Computed values

compound	symmetry	functional	density of states within about 0.2 eV of the Fermi level [states/eV per atom]	spin polarisation near the Fermi level [%]	elastic constant C11 [GPa]	elastic constant C12 [GPa]	elastic constant C44 [GPa]	largest spin moment on one atom [μB]
AgFe<sub>3</sub>	Pm-3m	r²SCAN	0.960	-74.53	121.2	128.2	3.93	3.038